Calculated properties

Al<sub>4</sub>RuSr in No. 51 was studied in r2SCAN, where its PDOS(E<sub>F</sub>) of strontium 4d orbitals per eV per atom of Sr equals 0.38, its PDOS(E<sub>F</sub>) of ruthenium 4d orbitals per eV per atom of Ru equals 0.68 and its PDOS(E<sub>F</sub>) of aluminum 3p orbitals per eV per atom of Al equals 0.38.

SnIn<sub>3</sub>La<sub>8</sub> in No. 59 was studied in r2SCAN, where its PDOS(E<sub>F</sub>) of lanthanum 5d orbitals per eV per atom of La equals 0.80, its PDOS(E<sub>F</sub>) of lanthanum 4f orbitals per eV per atom of La equals 0.088, its PDOS(E<sub>F</sub>) of indium 5s orbitals per eV per atom of In equals 0.019, its PDOS(E<sub>F</sub>) of indium 5p orbitals per eV per atom of In equals 0.36, its PDOS(E<sub>F</sub>) of tin 5s orbitals per eV per atom of Sn equals 0.008 and its PDOS(E<sub>F</sub>) of tin 5p orbitals per eV per atom of Sn equals 0.13.

Y2NbRu3 in Cmmm was studied in r2SCAN, where its PDOS(E<sub>F</sub>) of yttrium 4d orbitals per eV per atom of Y equals 0.17, its PDOS(E<sub>F</sub>) of niobium 4d orbitals per eV per atom of Nb equals 0.21 and its PDOS(E<sub>F</sub>) of ruthenium 4d orbitals per eV per atom of Ru equals 0.26.

SnZn<sub>3</sub>Ir<sub>2</sub>Ca<sub>2</sub> in No. 8 was studied in r2SCAN, where its PDOS(E<sub>F</sub>) of calcium 3d orbitals per eV per atom of Ca equals 0.36, its PDOS(E<sub>F</sub>) of iridium 5d orbitals per eV per atom of Ir equals 0.52, its PDOS(E<sub>F</sub>) of zinc 3d orbitals per eV per atom of Zn equals 0.013, its PDOS(E<sub>F</sub>) of tin 5s orbitals per eV per atom of Sn equals 0.060 and its PDOS(E<sub>F</sub>) of tin 5p orbitals per eV per atom of Sn equals 0.63.

Within r2SCAN, Ag<sub>6</sub>MgSc<sub>5</sub> in No. 71 is found to have a PDOS(E<sub>F</sub>) of scandium 3d orbitals per eV per atom of Sc of 1.02 and a PDOS(E<sub>F</sub>) of silver 4d orbitals per eV per atom of Ag of 0.064.

Pb<sub>2</sub>AlTi<sub>5</sub> in No. 140 was studied in r2SCAN, where its PDOS(E<sub>F</sub>) of titanium 3d orbitals per eV per atom of Ti equals 1.08, its PDOS(E<sub>F</sub>) of aluminum 3p orbitals per eV per atom of Al equals 0.18, its PDOS(E<sub>F</sub>) of lead 6s orbitals per eV per atom of Pb equals 0.014 and its PDOS(E<sub>F</sub>) of lead 6p orbitals per eV per atom of Pb equals 0.14.

Within r2SCAN, HfZrB4 in Immm is found to have a PDOS(E<sub>F</sub>) of hafnium 5d orbitals per eV per atom of Hf of 0.19, a PDOS(E<sub>F</sub>) of zirconium 4d orbitals per eV per atom of Zr of 0.21 and a PDOS(E<sub>F</sub>) of boron 2p orbitals per eV per atom of B of 0.036.

Pt<sub>2</sub>SrAs<sub>2</sub> in No. 14 was studied in r2SCAN, where its PDOS(E<sub>F</sub>) of strontium 4d orbitals per eV per atom of Sr equals 0.38, its PDOS(E<sub>F</sub>) of platinum 5d orbitals per eV per atom of Pt equals 0.45, its PDOS(E<sub>F</sub>) of arsenic 4s orbitals per eV per atom of As equals 0.069 and its PDOS(E<sub>F</sub>) of arsenic 4p orbitals per eV per atom of As equals 0.56.